- reaction Ir(CH2CHCHCH2)(Cp)* + O* → Ir(CH2CHCHCH)(Cp)* + OH* on Ir(100): RPBE//rev-vdW-DF2 (remark: the path may rise further; a lower path, on which other bonds change too, may exist; only an estimate, as no saddle converged) E_act vs. separately adsorbed reactants 0.47 eV
- surface reaction of adsorbed TiF4 with adsorbed H, giving adsorbed TiF3 and HF, on Si-terminated C54-TiSi2(111) carrying 17.6 pre-adsorbed H per nm², A = 1.36 nm²: RPBE//rev-vdW-DF2 (remark: the surface itself rearranges; the layer has a lower arrangement that the search missed; the barrier may be too high, as the path starts above the reactants' lowest state; the layer rearranges into a higher form than its reference, and a lower one may exist; the search may have missed a lower arrangement of the layer; may include a further rebuilding of the surface; a lower path, on which other bonds change too, may exist; the barrier may be too low, as DFT didn't follow the whole path) E_act vs. separately adsorbed reactants 3.16 eV
- surface reaction MoBr4(ads) + H(ads) → MoBr3(ads) + HBr(ads) on Mo/N-terminated β-Mo2N(001): rev-vdW-DF2 (remark: this method missed its lab check; the program warned about an electronic state; close to its periodic image, so may depend on the cell's size; a much lower path may exist; the path's real top is probably higher; probably too high; only an estimate, as no saddle converged; a reactant or product has no intact minimum) E_act vs. separately adsorbed reactants 2.77 eV
- the reaction Ni(CH2CHCH2)(Cp)* + H* → Ni(Cp)* + CH3CHCH2* on Al/Ni-terminated NiAl(110) precovered with 10.7 H per nm², 0.94 nm² cell: RPBE//rev-vdW-DF2 (remark: the path may rise further; only an estimate, as no saddle converged) E_act vs. separately adsorbed reactants 0.31 eV
- the reaction ZrHCp2Cl* + H* → ZrCp2Cl* + H2* on Al-terminated D023-ZrAl3(110): r2SCAN+rVV10//rev-vdW-DF2 (remark: the same calculation in rev-vdW-DF2 missed its lab check) E_act vs. separately adsorbed reactants 1.26 eV
- elementary step MoO2F2* + B* ⟶ MoO2F* + BF* on B-precovered Mo(110) at 23.2 B per nm², A = 1.12 nm²: rev-vdW-DF2 (remark: this method missed its lab check on clean surfaces' barriers) E_act vs. separately adsorbed reactants 1.16 eV, transition-state energy relative to that on the clean surface, both referenced to the gas phase 2.09 eV
- reaction Ru(Me-amd)2(CO)2* + O* → Ru(Me-amd)2(CO)* + CO2* on Ru(0001) precovered with 5.0 O per nm², 1.59 nm² cell, Me-amd: N,N'-dimethylacetamidinate: RPBE//rev-vdW-DF2 (remark: the barrier may be far too high, as the path may not begin at the reactant's lowest pose; a lower path, on which other bonds change too, may exist; the barrier may be too low, as DFT didn't follow the whole path; DFT didn't follow the whole path) E_act vs. separately adsorbed reactants 2.06 eV
- reaction Rh(CH2CHCHCH2)(Cp)* + O* → Rh(Cp)* + CH2CHCH(CH2)O* on Rh(100): r2SCAN+rVV10//rev-vdW-DF2 (remark: the same calculation in rev-vdW-DF2 missed its lab check; an adsorbate's ring lies on the surface, and has nearly left its metal; the saddle is only one stage's, and another may be higher; a lower path, on which other bonds change too, may exist; DFT didn't follow the whole path) E_act vs. separately adsorbed reactants 2.70 eV
- reaction MoH* + H* → Mo* + H2* on Mo/Si-terminated tetragonal MoSi2(110): RPBE//rev-vdW-DF2 E_act vs. separately adsorbed reactants 0.34 eV
- conversion of adsorbed W(CH3)6 and adsorbed oxygen into adsorbed W(CH2)(CH3)5 and adsorbed OH on W(110): optB88-vdW//rev-vdW-DF2 (remark: the same calculation in rev-vdW-DF2 missed its lab check) E_act vs. separately adsorbed reactants 1.21 eV
- reaction ZrF2* + H* → ZrF* + HF* on Si-terminated ZrSi2(021) (axes c < a < b): r2SCAN+rVV10//rev-vdW-DF2 (remark: the same calculation in rev-vdW-DF2 missed its lab check; the saddle is only one stage's, and another may be higher; DFT didn't follow the whole path) E_act vs. separately adsorbed reactants 2.25 eV
- Si3H8* + Cl* → SiH3SiH2SiH2* + HCl* step on Si-terminated Mo3Si(110) bearing a Cl precoverage of 8.9 atoms per nm², A = 1.35 nm²: rev-vdW-DF2 (remark: this method missed its lab check on clean surfaces' barriers; the layer rearranges into a higher form than its reference, and a lower one may exist; the barrier may be too high, as the path starts above the reactants' lowest state) E_act vs. separately adsorbed reactants 3.29 eV